Computed values

DFT (r2SCAN) gives the Rh vacancy on the Al/Rh-terminated (211) surface of CsCl-type RhAl (ideal bulk termination) (remark: this method missed its lab check on pure metals' adatoms; uses lower magnetic states in which it wasn't relaxed; this ideal face wouldn't be stable in equilibrium) an E<sub>m∥</sub>, migration barrier in the [01-1] direction of 2.45 eV and an E<sub>m</sub> (⊥ [01-1]) of 3.11 eV.

optB86b-vdW predicts that a 5-layer stack of MoS2 in AbA CaC AbA BcB CaC stacking (stacking written from the bottom layer up, anion sites capitalized) (remark: not checked against measurements) has an E<sub>VBM</sub> − E<sub>vac</sub> (top side) of -5.589 eV and a conduction band edge with respect to the vacuum level above the slab of -4.639 eV.

optB88-vdW//rev-vdW-DF2 gives the elementary step Mo(C<sub>2</sub>H<sub>5</sub>)F<sub>2</sub>* + * → Mo(C<sub>2</sub>H<sub>5</sub>)F* + F* on Mo(110) (remark: this method puts whole depositions too far uphill) a reaction energy with each species adsorbed separately of -0.43 eV.

HSE06-D3(BJ)//r²SCAN+rVV10 predicts that the reaction SiHCl3(g) → SiHCl2* + Cl* (dissociative adsorption) at the two atoms of one dimer (bare Si and bare Si) on otherwise H-covered Si(001)-2×1, with one Ga atom in the nearest like top site that isn't bonded to the site (no H on Ga, 2.36 nm² cell) (remark: not checked against measurements) has an energy of adsorption before reaction, with negative values for bound states of -0.64 eV and a reaction energy relative to the separated reactants of -2.65 eV.

binary-encounter-Bethe (BEB) theory on Hartree-Fock orbitals with an ωB97M-V threshold predicts that gaseous HfClBr3 (name: tribromochlorohafnium) (remark: not checked against measurements; Hartree-Fock's electronic state may differ from DFT's) has a σ<sub>ion</sub> (total, electron impact, 12 eV) of 0.173 Å², a σ<sub>ion</sub> (total, electron impact, 15 eV) of 2.48 Å², a σ<sub>ion</sub> (total, electron impact, 20 eV) of 7.31 Å², a σ<sub>ion</sub> (total, electron impact, 30 eV) of 12.9 Å², a σ<sub>ion</sub> (total, electron impact, 50 eV) of 16.9 Å² and a σ<sub>ion</sub> (total, electron impact, 70 eV) of 17.5 Å².

HSE06 on r²SCAN geometries gives Al<sub>2</sub>O<sub>3</sub> in R-3c (α-Al2O3 structure type, compressed along [2-1-10] under uniaxial stress conditions) (remark: not checked against measurements) an ideal compressive strength (estimated at the r2SCAN peak strain) of 43.8 GPa.

ωB97M-V//ωB97X-D3(BJ) gives the gas-phase dissociative ionization e⁻ + Rh(Me-amd)(C2H4) → Rh(Me-amd)⁺ + C2H4 + 2 e⁻ (Me-amd: N,N'-dimethylacetamidinato) (remark: not checked against measurements) a thermochemical onset at 0 K of 8.15 eV.

hybrid DFT (HSE06) gives Au2Al in Pnma (r2SCAN structure, axes b < a < c) a ρλ along the a axis at constant λ of 14.1 ×10⁻¹⁶ Ω m², a (ρ₀λ)_b, constant mean free path of 11.5 ×10⁻¹⁶ Ω m², a ρλ along the c axis at constant λ of 22.2 ×10⁻¹⁶ Ω m² and a resistivity × mean free path (constant MFP, based on direction-averaged conductivity) of 14.8 ×10⁻¹⁶ Ω m².

r²SCAN ΔSCF on r²SCAN+rVV10 geometries gives a surface N atom (bonded to 5 Ti, and to In of the adsorbate; level with the adsorbate-free surface's top heavy atom) beside intact adsorbed InMe3 on pristine TiN(100) (surface coverage 0.86 nm⁻²) (remark: its lab check passed, but had no case like this) a N 1s core-level binding energy (CLBE, Fermi-level reference, aligned to one measured peak) of 397.10 eV, a XPS chemical shift of N 1s from the substrate component of -0.12 eV, an initial-state part of BE(N 1s) − BE(substrate N 1s) of -0.05 eV and a final-state contribution to the N 1s core-level shift relative to the substrate peak of -0.07 eV.

r²SCAN + a Boltzmann size-effect model gives AlB2-type NbB<sub>2</sub> (monocrystalline with (0001) top facet, current flow in the plane of that facet and normal to [11-20], zero surface specularity) (remark: not checked against measurements; its bulk resistivity comes from a calculation that missed its lab check) a resistivity of a 5 nm wide square wire at 295 K of 22.2 μΩ cm, a resistivity of a 10 nm wide square wire at 295 K of 15.9 μΩ cm and a resistivity of a 20 nm wide square wire at 295 K of 12.7 μΩ cm.

optB88-vdW//r²SCAN+rVV10 predicts that an inhibitor layer of hexamethyldisilazane (bound by SiMe3(NHSiMe3) + H* → SiC3H9* + SiC3H11N) on OH-terminated amorphous HfO<sub>2</sub> (6.7 OH nm⁻²) (simulation cell cross-section 1.19 nm²) (remark: r2SCAN+rVV10 missed its lab check on layers' densities and losses; one patch of a glass that a learned potential made; this layer may not form) has a saturation coverage, until sites run out or further molecules gain over 0.5 eV less than the first of 3.3 molecules per nm².

ωB97M-V/SMD//B3LYP-D4 gives the oxidation of the Si-Si bond in the SiGe cluster model SiH<sub>2</sub>(OH)-Si(SiH<sub>3</sub>)<sub>2</sub>GeH<sub>3</sub> by aqueous H<sub>2</sub>O<sub>2</sub> (3 more waters included explicitly, 1 mol dm⁻³ etchant, oxidation proceeds stepwise) (remark: this method missed its lab check) a free energy of activation ΔG<sub>act</sub> (25 °C, max. rise from reactants or any prior minimum) of 85.6 kJ/mol, a log10 of the Eyring rate constant per bond (s⁻¹) at 25 °C and 1 M etchant of -2.2 and a dilute-limit log k at 25 °C (k = second-order Eyring rate constant per bond in M⁻¹ s⁻¹) of -2.2.

optB88-vdW//rev-vdW-DF2 gives the reaction Ir(cyclo[CCH2CH2CHCHCH2CH2CH])(MeCp)* → Ir(MeCp)* + cyclo[CCH2CH2CHCHCH2CH2CH]* on Ir(111) precovered with 5.0 O per nm² (1.61 nm² cell) (remark: the same calculation in rev-vdW-DF2 missed its lab check on clean surfaces' barriers; only an estimate, as no saddle converged; the clean surface's cell may differ in width; the clean surface's value is doubtful) a difference in gas-referenced transition-state energy between the covered and clean surfaces (covered − clean) of 0.92 eV.

r²SCAN+rVV10 predicts that atomic F adsorbed on Si(111), with one CH3 on each top Si atom (coverage of 0.87 nm⁻²) (remark: a bond of the surface opens) has a closest bonding distance of adsorbate F to surface Si of 1.67 angstrom.

r²SCAN on r²SCAN+rVV10 geometries predicts that an unsupported 6-cation-layer (010) slab cleaved from ferroelectric o-Hf<sub>0.5</sub>Zr<sub>0.5</sub>O<sub>2</sub> (Pca21) (spontaneous polarization along c, Hf/Zr/Hf/Zr plane sequence, top and bottom surfaces each with 1 H<sub>2</sub>O added per 27 Å²) (remark: not checked against measurements) has an E<sub>form</sub> from bulk monoclinic P21/c and free molecular H<sub>2</sub>O at 0 K of 280.4 meV per cation and a relative energy of the parent bulk polymorph, referenced to bulk monoclinic P21/c of 54.6 meV per cation.

ωB97X-D3(BJ) gives the transition state (TS) for gas-phase formation of Hf(OSi(NH<sub>2</sub>)<sub>3</sub>)Cl<sub>3</sub> and HCl from HfCl<sub>4</sub> and Si(OH)(NH<sub>2</sub>)<sub>3</sub> (singlet path; second reactant: a molecular model of a silanol on nitride; surface modeled: silicon nitride) (remark: another of the model's groups binds in the highest saddle, which may lie too low) a magnitude of the imaginary wavenumber of 332 cm-1, a length of the additional Hf-N bond between the two reactants of 2.39 angstrom, a MBO(Hf–N) for the additional bond between reactants 1 and 2 of 0.43 and a sum of Hirshfeld charges on the atoms of the first reactant of -0.15 e.